wurtzite CdSe (P63mc) with an In-for-Cd substitution level of 2.78%, 4.9×10²⁰ per cm³ (periodic doping, neutral charge state, lattice vectors held at pristine r2SCAN+rVV10 values, SOC off) was studied in HSE06 on r²SCAN geometries (remark: not checked against measurements), where its Fermi level above the conduction band edge (undoped host with as many electrons in rigid bands) equals 1.107 eV and its density of states at the Fermi level (undoped host with as many electrons in rigid bands) equals 1e+21 per eV per cm³.
An O atom (neighbours Ga at 1.86 Å (which has 4 O), Ga at 1.87 Å (5 O), Ga at 1.91 Å (4 O); 3.06 Å from the defect) at an O vacancy (charge +2; the missing O was bonded to 2 Ga; nearest metals Ga at 1.9 Å, Ga at 2.7 Å, Ga at 2.8 Å, In at 2.8 Å and Ga at 3.1 Å) in amorphous In-Ga oxide (In:Ga = 1:2) (1 eV broadening, energy scale calibrated to ZnO's measured peak) was studied in r²SCAN with half a core hole (remark: such values missed their lab check; a learned potential made the glass), where its onset of the O K-edge absorption (where the cross-section reaches 0.25 Mb) equals 533.21 eV, its centroid of the O K-edge absorption (over 528 to 548 eV) equals 539.52 eV, its peak energy of the O K-edge absorption (1st of 3 peaks) equals 536.1 eV, its peak energy of the O K-edge absorption (2nd of 3 peaks) equals 538.6 eV and its peak energy of the O K-edge absorption (3rd of 3 peaks) equals 541.0 eV.
An oxygen divacancy (V_O–V_O) in quartz (SiO2) in P3_221, trigonal (spin-polarized, total moment 0 μB at charge state +2 and 1 μB at charge state +1) was studied in DFT-r2SCAN (remark: one charge is never the lowest (negative U); an unsure charge correction; such values missed their lab check), where its emission width at 0 K (hole capture at charge +1) equals 0.65 eV.
SnS2 in P-3m1 (1T polytype, in tension along [0001], other stresses relaxed) was studied in r²SCAN+rVV10, where its transverse strain (perpendicular to the load and to [2-1-10], at 1% tensile strain) equals -0.1 %, its transverse strain (perpendicular to the load and to [2-1-10], at 2.5% tensile strain) equals -0.1 %, its transverse strain (perpendicular to the load and to [2-1-10], at 5% tensile strain) equals -0.2 %, its transverse strain (perpendicular to the load and to [2-1-10], at 7.5% tensile strain) equals -0.3 %, its transverse strain (perpendicular to the load and to [2-1-10], at 8.8% tensile strain) equals -0.3 % and its transverse strain (perpendicular to the load and to [2-1-10], at 9.4% tensile strain) equals -0.3 %.
Si(100)-(2×1), with one Br on each dimer atom, after replacing 1.7 Br per nm² by F (1.18 nm² cell) was studied in RPBE//r²SCAN+rVV10 (remark: r2SCAN+rVV10 missed its lab check on level shifts), where its shift of the vacuum level from the unmodified surface (against the potential deep in the slab) equals 0.15 eV.
Within rev-vdW-DF2, the elementary step Al(C2H5)2* + NiCl2* → Al(C2H5)2Cl* + NiCl* on Al-terminated Ni2Al3(10-11) (remark: this method missed its lab check; the saddle is only one stage's, and another may be higher; DFT didn't follow the whole path) is found to have an activation barrier from the separately adsorbed reactants of 0.56 eV.
An O atom (of a hydroxyl; neighbours In at 2.07 Å (which has 5 O), In at 2.14 Å (6 O); H at 0.976 Å; 0.98 Å from the defect) at interstitial H (charge +1; as a hydroxyl; nearest metals In at 2.6 Å, Ga at 2.6 Å, In at 2.8 Å, In at 3.1 Å and In at 3.1 Å) in amorphous InGaZnO_x (In/Ga/Zn molar ratio 3/2/1) (spectral broadening 1 eV, measured ZnO peak used as the energy calibration standard) was studied in LAK with a full core hole on r²SCAN geometries (remark: not checked against measurements; a learned potential made the glass; includes a lasting rearrangement of the glass), where its peak cross-section of the O K-edge absorption (1st of 3 peaks) equals 1.21 Mb, its peak cross-section of the O K-edge absorption (2nd of 3 peaks) equals 1.20 Mb and its peak cross-section of the O K-edge absorption (3rd of 3 peaks) equals 0.45 Mb.
The band of the bend of NH bonded to two Si (mixed with the wag of NH2 bonded to Si; torsion of NH2 bonded to Si; the lower in wavenumber of 2 such; one mode per cell) at the reacting site after the step Mo(CO)6 → Mo(CO)5* + CO on β-Si3N4(0001) with 6.0 NH2 and 6.0 NH per nm² (1.5 nm² cell) was studied in r²SCAN+rVV10 (remark: such values missed their lab check in r2SCAN+rVV10; the product may have lower forms; less sure, as it couples to atoms that were held), where its harmonic wavenumber equals 722 cm-1.
Within DFT-r2SCAN, cleavage through a sheet of Al on Ir sites in the (111) plane of Ir in Fm-3m (3.91 Al per nm² or 1 per 4 primitive cells of the plane, neutral cell, cut between atomic planes 2.22 Å apart, with Al on the relaxed surface after cleaving) is found to have a Bader charge of Al of 1.98 e, a shortest Al-Ir distance of 2.72 Å and a height of Al above the outermost host atom of 0.11 Å.
Within HISS, a Ge dangling bond (backed by three O) with added H near the interface of GeO2 on Ge(110) (2.0 Å into the amorphous GeO2 from interface 2) (remark: one site in one model; shallow levels aren't counted; a lower structure may be missing) is found to have a stable charge across the gap of Ge of 0.00 e.
Within DFT-HSE06, substitutional Ca on the Ga site complexed with substitutional Mg on the Ga site (Ca_Ga–Mg_Ga) in GaN (most stable configuration of each charge state) (remark: not checked against measurements) is found to have a transition level above valence band (0/-1) of 0.40 eV, a pressure coefficient of the transition level's height above the valence band (0/-1) of -3 meV/GPa and a pressure coefficient of the transition level's depth below the conduction band (0/-1) of 41 meV/GPa.
One NO molecule in amorphous SiBCN with 8% H (modelled as Si28B24N54C8H10) (at one cell's bottleneck, in a ring of 8 Si, 3 B and 11 N atoms, centred 1.95 Å from the nearest atom of the undisturbed glass, closest contact O to H 2.00 Å, at the transition state) was studied in r²SCAN+rVV10 (remark: the glass is a bond-switching model; the search can miss sites where the gas takes an electron or reacts; for the intact gas, which may also react with the glass), where its harmonic wavenumber of the guest with the glass held still (highest mode) equals 1880 cm-1, its harmonic wavenumber of the guest with the glass held still (2nd highest mode) equals 350 cm-1, its harmonic wavenumber of the guest with the glass held still (3rd highest mode) equals 230 cm-1, its harmonic wavenumber of the guest with the glass held still (4th highest mode) equals 200 cm-1 and its harmonic wavenumber of the guest with the glass held still (5th highest mode) equals 160 cm-1.
Within r²SCAN+rVV10, the reaction 1/2 Br2(g) → Br(surface) on niobium (110) surface, bare before adsorption, with 6.5 × 10¹⁴ Br atoms/cm² adsorbed (surface area of 0.92 nm² per cell) (remark: this method missed its lab check) is found to have a mean reaction energy (from zero up to this coverage) of -3.38 eV and a mean reaction energy (from 4.3 per nm² up to this coverage) of -3.14 eV.
Within HSE06 on r²SCAN geometries, an Rh atom dissolved interstitially in amorphous Ta3N5 (in charge state +3, EF = (E_VBM + E_CBM)/2, averaged over the most favourable site per cell) (remark: not checked against measurements; a learned potential made the glass) is found to have a solution energy (against a free Rh atom) of -5.54 eV.
The band of the S-C stretch of CH2 bonded to C and S (one mode per cell) at the reacting site after the step EtSH → SEt* + H* (EtSH dissociates at a bond to H) on bare Co(0001) (0.8 nm² cell) was studied in DFT-PBEsol (remark: such values missed their lab check in r2SCAN+rVV10; the product may have lower forms), where its harmonic wavenumber equals 624 cm-1.
a shorted capacitor of polar (Pca21) Hf0.5Zr0.5O2 (001) between Ta-ended TaC(111) electrodes (8 cation planes thick, ordered alloy, rock-salt TaC strained to fit the film, abrupt single-domain model, polarization counted from cubic fluorite, polarized from bottom to top, with one O moved from the film's outermost layer into the electrode at the top interface, one per 79 Å², neutral cell, planes counted from the interface that the polarization points away from) was studied in r²SCAN+rVV10 (remark: not checked against measurements; an electrode reconstructed; the defect may be spread over several sites), where its density of states at the Fermi level in cation plane 7 equals 0.0050 per eV per cation and its density of states at the Fermi level in cation plane 8 equals 0.11 per eV per cation.